DFT results

Crystal & Space group & Method & Formation energy [eV per atom] \\
\hline
Ge7 Y4 & C222_1 & r2SCAN meta-GGA & -0.74 \\
C9H10ClNO3S & P-1 & r²SCAN+rVV10 & -0.29 \\